First-principles data

LiMn3O6 (C2/m) by TASK => maximum spin magnetic moment on a single atom 3.865 Bohr magnetons
RaCrS₂ (P4/nmm, #129), +4.5% equibiaxial strain in (001), other strain components zero by hybrid DFT (HSE06) => maximum spin magnetic moment on a single atom 3.480 Bohr magnetons
NiOF₃ (C2/m, #12), [010] axis strained uniaxially by -2.4% by rVV10 => maximum spin magnetic moment on a single atom 1.893 Bohr magnetons, ΔE vs. the undeformed cell 2.242 meV atom⁻¹, axial stress under uniaxial loading (tensile positive) -2.403 GPa
Rb₃MnO₄ (I4̄2m, #121), at a pressure of 2 GPa by hybrid DFT (HSE06) => maximum spin magnetic moment on a single atom 1.783 Bohr magnetons